| Crystal | Symmetry | System | Method | Remark | Change in unrelaxed cleavage energy per B atom with respect to the pristine crystal [eV] | Maximum traction under rigid separation (estimated at the r2SCAN peak-traction opening) [GPa] | Estimated change in peak cohesive stress (σ<sub>max</sub> − σ<sub>max</sub>,pure)/σ<sub>max</sub>,pure at the r2SCAN peak-traction opening [%] |
|---|---|---|---|---|---|---|---|
| Al | Fm-3m | cleavage through a sheet of interstitial B in the (111) plane, 3.63 B per nm² or 1 per 4 primitive cells of the plane, neutral cell, cut between atomic planes 2.30 Å apart | r2SCAN+rVV10 on r2SCAN geometries | not checked against measurements | 0.90 | 15.6 | 11.2 |